Computed values

Calculations on the (102) surface plane of MnIrSi in Pnma, orthorhombic with r²SCAN yield a workfunction of 4.44 eV.
With r²SCAN, we obtain for BaNiAlSi2 in Imm2, orthorhombic a volume of 19.1 Å^3/atom.
With r²SCAN+rVV10, we obtain for MgCoSb6 in Pn-3 a density ρ of 6.35 g/cc, an E_compound − E_competing phases of 159 meV/atom, a cohesive energy of 2.97 eV per atom and a density of states at the Fermi level of 0.33 per eV per atom.
Calculations on the (001) surface plane of perovskite neodymium orthochromite with r²SCAN+U yield a surface energy σ of 1.75 J/m2.
Calculations on Ti4GeSi7 in I212121 with r²SCAN yield a magnetic moment per atom of 0.00 μB/atom.
With r²SCAN, we obtain for Mg2SiO4 (dimagnesium silicate) in Pbam, orthorhombic a B_0 of 190 GPa. Experimentally, Mg2SiO4 (forsterite, Pnma) has a bulk modulus of 128 GPa (ultrasonic).
With HSE06, we obtain for LiAgSn2F10·2H2O in P1, triclinic a calculated band gap of 4.36 eV.
Calculations on Cu4AuPO4 in P1, triclinic with r²SCAN+rVV10 yield a formation energy per atom of -1.08 eV per atom.
With r²SCAN, we obtain for Mn3PtSi4 in R3, rhombohedral (remark: the magnetic order is undecided) a maximum atomic magnetic moment μ_max of 2.30 μB, a saturation magnetization of 0.73 T, a magnitude of the spin polarisation of the Fermi-level density of states of 28 % and an energy by which FM order is favored over the best competing order of 1 meV per magnetic atom.
With r²SCAN, we obtain for MoPO4 in Cmcm a volume of 11.6 Å^3/atom.
With r²SCAN, we obtain for the (100) surface plane of BiInO3 (bismuth indate) in Pnma, orthorhombic an ionisation energy of 5.94 eV.
With r²SCAN+rVV10, we obtain for BaAgSb in P-62m, hexagonal a B_0 of 44 GPa.
With r²SCAN, we obtain for Fe2CoGe in P4/mmm a volume of 12.2 Å^3/atom.
Calculations on Ni3SnTe4 in P-3m1, trigonal with r²SCAN+rVV10 yield a formation energy per atom of -0.27 eV per atom.
With r²SCAN, we obtain for the (112) surface plane of WRe3 in P42/mmc, tetragonal a surface energy σ of 3.30 J/m2.
With r²SCAN, we obtain for CuCo2O4 (copper cobaltite) in I41/amd, tetragonal a maximum atomic magnetic moment μ_max of 0.52 μB and a saturation magnetization of 0.00 T.